rev-vdW-DF2 gives HfZr2S5Te in P1 (P1 order with 44% unlike pairs) an energy of formation of -1.56 eV per atom.
RPA@r²SCAN gives HfSiTi in No. 129 an energy of formation of -0.69 eV per atom.
DFT (LDA) gives Al2I6Sn in No. 146 (remark: doubtful: it includes the strain energy of another functional's geometry) an energy of formation of -0.84 eV per atom.
PET-OMat-S (machine-learned potential) predicts that Ti5CoZn4 in P4/mmm has an energy of formation of -0.23 eV per atom.
DFT (r2SCAN) gives Lu3N5O2Ta2 in No. 139 an energy of formation of -1.96 eV per atom.
N12 gives AlGaSe3TeZn in No. 1 an energy of formation of -0.58 eV per atom.
DFT-PBEsol predicts that Mo2NbPt2Si6 in No. 8 has an energy of formation of -0.43 eV per atom.
DFT (r2SCAN) predicts that HgSe4Zn3 in No. 25 has an energy of formation of -0.68 eV per atom.
Measurements on Cs2O (anti-CdCl2 type, R-3m) find a formation enthalpy of -346 kJ/mol. DFT-PBEsol predicts that Cs2O in No. 58 has an energy of formation of -1.00 eV per atom.
SevenNet-l3i5 (machine-learned potential) predicts that Ba2AgLiTe2F2 in P-4m2 has an energy of formation of -2.18 eV per atom.
DFT (r2SCAN) predicts that Cu3In in No. 59 has an energy of formation of -0.01 eV per atom.
DFT (r2SCAN) predicts that Al3AsGa5N7 in No. 156 (remark: doubtful: it includes the strain energy of another functional's geometry) has an energy of formation of -0.85 eV per atom.
BLYP predicts that LaNaSSrTe2 in No. 63 (remark: doubtful: it includes the strain energy of another functional's geometry) has an energy of formation of -1.66 eV per atom.
vdW-DF-cx predicts that Ge2Pt7Si2 in No. 156 (remark: doubtful: it includes the strain energy of another functional's geometry) has an energy of formation of -0.28 eV per atom.
hybrid DFT (HSE06) predicts that H4Rb2Zn in No. 139 (remark: doubtful: it includes the strain energy of another functional's geometry) has an energy of formation of -0.10 eV per atom.
vdW-DF-cx predicts that FeSc2Si2 in Immm (remark: doubtful: it includes the strain energy of another functional's geometry) has an energy of formation of -0.77 eV per atom.
MS-PBEl predicts that HfNbS2Te2 in No. 156 (remark: doubtful: it includes the strain energy of another functional's geometry) has an energy of formation of -0.90 eV per atom.
SevenNet-l3i5 (machine-learned potential) gives CuPt5 in No. 38 an energy of formation of -0.02 eV per atom.
WC gives Cd2SnTe5Zn2 in No. 8 (ordered Cm structure with 53% unlike-atom pairs) (remark: doubtful: it includes the strain energy of another functional's geometry) an energy of formation of -0.20 eV per atom.
r²SCAN+D3(BJ) predicts that C18H10Cl2O2S2 in P21/c has an energy of formation of -0.16 eV per atom.
TPSS predicts that CsF6Rb2Ru in No. 225 (remark: doubtful: it includes the strain energy of another functional's geometry) has an energy of formation of -2.29 eV per atom.
DFT (LDA) predicts that HfSnZnN in Cmcm (remark: doubtful: it includes the strain energy of another functional's geometry) has an energy of formation of -0.43 eV per atom.
DFT (LDA) predicts that S4Sc5Se in No. 166 has an energy of formation of -2.15 eV per atom.
DFT (r2SCAN) gives CrFeW in No. 74 an energy of formation of 0.29 eV per atom.
DFT (LDA) predicts that RbScTe2 in No. 194 has an energy of formation of -1.33 eV per atom.
DFT (r2SCAN) predicts that Pb3S2Te3Zn2 in No. 8 (remark: doubtful: it includes the strain energy of another functional's geometry) has an energy of formation of -0.50 eV per atom.
DFT-PBEsol predicts that AuFPbSe in No. 129 has an energy of formation of -0.90 eV per atom.
DFT (r2SCAN) predicts that Cu6Ge in No. 166 has an energy of formation of 0.03 eV per atom.
GAM gives Ge2Zn2S3Te in Cm (remark: doubtful: it includes the strain energy of another functional's geometry) an energy of formation of -0.11 eV per atom.
DFT (r2SCAN) gives Fe2ZrGa2 in I4/mmm (remark: doubtful: it includes the strain energy of another functional's geometry) an energy of formation of -0.28 eV per atom.
DFT (LDA) predicts that Mn3In2Si in Cmmm (remark: doubtful: it includes the strain energy of another functional's geometry) has an energy of formation of 0.24 eV per atom.
DFT (LDA) predicts that InNSc2Y in No. 123 (remark: doubtful: it includes the strain energy of another functional's geometry) has an energy of formation of -1.27 eV per atom.